Simulation summary

When gaseous FeCl(CO)⁻ (triplet, anion of: carbonylchloroiron) is calculated with ωB97X-D3(BJ), the zero point energy (ZPE) is 0.244 eV, the lowest harmonic frequency is 84 1/cm and the max. harmonic vib. freq. is 1908 1/cm.
We ran ωB97X-D3(BJ) on gaseous HfCl3(NH3)⁻ (singlet, anion of: amminetrichlorohafnium) and found that its zero point energy (ZPE) is 1.107 eV, its lowest harmonic frequency is 51 1/cm and its max. harmonic vib. freq. is 3644 1/cm.